Computed values

[rev-vdW-DF2] Cu(Me-amd) adsorbed on Al/Cu-terminated θ-CuAl2(101), Me-amd: N,N'-dimethylacetamidinate: zero-point energy change on adsorption = 0.1 eV, net Bader charge on the adsorbate = -1.46 e, work function change on adsorption (one adsorbate per 1.41 nm²) = -0.88 eV, highest harmonic wavenumber of the adsorbate = 3061 cm-1